First-principles data

zincblende Si<sub>0.5</sub>Ge<sub>0.5</sub>, native Si interstitial, an ordered alloy, charge -1, spin 1/2, about C1 symmetry, nucleus: Ge with 2 Ge at 2.39 to 2.59 Å and 2 Si at 2.53 to 2.55 Å, part of the defect and with the most spin
functional: HSE06 hybrid DFT
remark: the state is in doubt; probably depends on the cell's size; the isotropic part lacks core polarization
principal ⁷³Ge hyperfine value (smallest in size): 9.16 MHz
principal ⁷³Ge hyperfine value (middle in size): 9.36 MHz
principal ⁷³Ge hyperfine value (largest in size): -16.4 MHz